{"formula": "rhombohedral ordered Zn0.5Cd0.5SnO3", "sg": "#146", "xc": "PW91+U", "electron effective mass m* [m_e]": 0.18}
{"formula": "YSc2InN4", "sg": "P4mm", "case": "at 7.5 GPa", "xc": "PBE", "electron effective mass m* [m_e]": 0.25}
{"formula": "BiInSb4Se6Te3", "case": "atomically thin sheet, +2.4% biaxial strain in its plane", "xc": "r²SCAN+D4", "electron effective mass m* [m_e]": 0.29}
{"formula": "cubic perovskite HfCaO3", "xc": "WC", "electron effective mass m* [m_e]": 0.50}
{"formula": "rhombohedral ordered Ba0.5Sr0.5TiO3", "sg": "#160", "xc": "PBE", "electron effective mass m* [m_e]": 1.10}
{"formula": "beta-quartz SiO2", "xc": "PBE", "electron effective mass m* [m_e]": 0.78, "lab value": "SiO2 (amorphous): electron mass = 0.5 m_e (film, tunnelling effective mass, thermally grown thin oxide, Fowler-Nordheim tunnelling)"}
{"formula": "NaScSe2O6", "sg": "Pnma", "xc": "r²SCAN", "remark": "doubtful", "electron effective mass m* [m_e]": 3.66}
{"formula": "rhombohedral MgCu2Si2O6", "sg": "#148", "xc": "PBE+D4", "electron effective mass m* [m_e]": 0.57}
{"formula": "Sn2SiGeO8", "sg": "Immm", "case": "+2% biaxial strain in the (001) plane", "xc": "PBEsol", "electron effective mass m* [m_e]": 0.15}
{"formula": "In3GaAlP5", "sg": "Cm", "xc": "PBE", "electron effective mass m* [m_e]": 0.08}
{"formula": "orthorhombic Ti3Ca2BaO9", "sg": "#65", "case": "on the lattice of BaSr2Ti3O9", "xc": "PBE", "electron effective mass m* [m_e]": 0.58}
{"formula": "monoclinic ZrCl4", "sg": "#13", "case": "at 3 GPa", "xc": "r²SCAN+D3(BJ)", "electron effective mass m* [m_e]": 1.89}
{"formula": "HfTiS4", "sg": "P21/m", "xc": "PBEsol", "electron effective mass m* [m_e]": 0.38}
{"formula": "rhombohedral ordered LiTa0.5Nb0.5S3", "sg": "#146", "xc": "PBE", "electron effective mass m* [m_e]": 0.57}
{"formula": "trigonal ordered WSe0.25Te1.75", "sg": "#156", "xc": "LDA", "remark": "doubtful", "electron effective mass m* [m_e]": 0.45}
{"formula": "monoclinic ordered W0.5Mo0.5S2", "sg": "#6", "case": "+1.5% biaxial strain in the (001) plane", "xc": "r²SCAN", "electron effective mass m* [m_e]": 0.58}
{"formula": "thortveitite-type Y2Si2O7", "case": "+2.25% shear strain between [010] and [100]", "xc": "PBEsol", "electron effective mass m* [m_e]": 0.50}
{"formula": "tetragonal TaInO4", "sg": "#115", "case": "at 2 GPa", "xc": "PBE", "electron effective mass m* [m_e]": 0.78}
{"formula": "rhombohedral LaKO2", "sg": "#166", "xc": "PBE", "electron effective mass m* [m_e]": 0.88}
{"formula": "cubic TiZrSnBaO6", "sg": "#216", "xc": "PBEsol", "remark": "doubtful", "electron effective mass m* [m_e]": 0.63}
{"formula": "trigonal AlScAs2", "sg": "#156", "xc": "LDA", "electron effective mass m* [m_e]": 0.70}
{"formula": "BaAl2HfO6", "sg": "R32", "xc": "PBE", "electron effective mass m* [m_e]": 0.55}
{"formula": "Ta3NbO10", "sg": "Pmm2", "case": "+1.5% biaxial strain in the (001) plane", "xc": "PBE", "electron effective mass m* [m_e]": 0.59}
{"formula": "In6Al2P7As", "sg": "P3m1", "case": "on the lattice of Ga6Al2P7As", "xc": "r²SCAN", "electron effective mass m* [m_e]": 0.36}